Calculated properties

HSE06 run on Ruddlesden-Popper Ba2ZrO4 in I4/mmm, wavelength: 200 finished: refractive index at 200 nm on HSE06's bands = 2.66, birefringence at 200 nm on HSE06's bands = 0.231